Computed values

* Hf3Te2 (space group I4/mmm), rhodium atom occupying a hafnium lattice site (10-fold site), substituted fraction x = 1/15: r²SCAN+D3(BJ) DOS near E_F (about ±0.4 eV) 0.534 states/eV per atom
* Ir14PtAl3 (space group Cmmm), middle impurity pair: HISS (remark: doubtful: it includes the strain energy of another functional's geometry) pair interaction energy (negative = attractive) -0.059 eV